We ran r2SCAN+rVV10 on Sn2Tl2RbCl7 (Imm2) and found that its field gradient Vzz (Sn) is -11.7 ×10²¹ V/m² and its field gradient's asymmetry (Sn) is 0.36.
We ran DFT (r2SCAN) on Ir2NiCr (P4/mmm) and found that its states at Fermi level with spin-orbit coupling is 1.21 per eV per atom and its cohesive energy with spin-orbit coupling is 5.34 eV/atom.
We ran hybrid DFT (HSE06) on HgKCl3 (C2/m) and found that its calculated least direct gap is 3.96 eV, its calculated band gap with spin-orbit coupling is 3.94 eV and its calculated least direct gap with spin-orbit coupling is 3.94 eV.
We ran DFT (r2SCAN) on HfLa2N2Te2 (I4/mmm) and found that its gap slope with pressure is -41.0 meV/GPa, its calculated gap slope with log volume is 1.47 eV, its calculated least direct gap slope with log volume is 1.47 eV and its hydrostatic bulk modulus is 35.8 GPa.
When AlY3 (Immm) is calculated with DFT (r2SCAN), the states at the Fermi level per eV per atom of its element (Y 4d) is 0.89 and the states at the Fermi level per eV per atom of its element (Al 3p) is 0.37.
When YNi2Ga3 (P6/mmm) is calculated with DFT (r2SCAN), the interband ε2 (3 eV) is 14 and the interband ε2 (5 eV) is 8.3.
We ran DFT (r2SCAN) on ZrSc3N4 (Cmmm) and found that its elastic constant (C44) is 178 GPa, its elastic constant (C55) is 171 GPa and its elastic constant (C66) is 177 GPa.
When MoRbCsSeS2 (C2/m) is calculated with r2SCAN+rVV10, the mean electron effective mass is 3.60 electron masses.